Task: estimate the r2SCAN meta-GGA result for H$_{3}$Ti$_{4}$ [I4$_{1}$/amd, no. 141].
Answer: formation energy per atom -0.33 eV atom⁻¹

Task: estimate the r2SCAN meta-GGA result for F$_{10}$PbSe$_{2}$ [P$\bar{4}$m2, no. 115].
Answer: formation energy per atom -1.94 eV atom⁻¹

Task: estimate the r2SCAN+U result for Ni$_{6}$O$_{8}$Si [Fm$\bar{3}$m, no. 225].
Answer: largest site-resolved magnetic moment 1.66 μ_B, J$_{s}$ 0.00 T and E(lowest non-FM order) − E(FM) -96.1 meV per magnetic atom

Task: estimate the r2SCAN+U result for F$_{6}$Na$_{2}$U [Fddd, no. 70].
Answer: formation energy per atom -3.52 eV atom⁻¹

Q: What does r2SCAN meta-GGA give for MgHfFe4 [F-43m]?
A: The net spin moment is 1.36 Bohr magnetons per atom.

Task: estimate the r2SCAN+rVV10 result for Cl$_{4}$Cs$_{2}$Hg [I4/mmm, no. 139].
Answer: decomposition energy (negative if stable) -1 meV/atom

Q: What does r2SCAN meta-GGA give for GaSb$_{2}$Sm [C222$_{1}$, no. 20]?
A: The formation energy per atom is -0.75 eV atom⁻¹.

Task: estimate the GGA-PBEsol result for GePtTh [P6$_{3}$mc, no. 186].
Answer: formation energy per atom -1.11 eV atom⁻¹

Task: estimate the DD-r2SCANH with spin-orbit coupling result for AlCsI$_{2}$Se [Immm, no. 71].
Answer: calculated band-gap energy 5.10 eV

Task: estimate the r2SCAN meta-GGA result for AlScSi [Cmcm, no. 63].
Answer: shear modulus μ 72.8 GPa and E-modulus 177 GPa

Task: estimate the GGA-PBE result for Gd$_{7}$N$_{5}$O$_{3}$ [R3m, no. 160].
Answer: calculated band-gap energy 0.73 eV

Task: estimate the r2SCAN+rVV10 result for Cl$_{6}$HgW$_{2}$ [Fm$\bar{3}$m, no. 225].
Answer: density 5.69 g/cc, decomposition energy (negative if stable) 417 meV/atom and atomisation energy per atom 3.36 eV atom⁻¹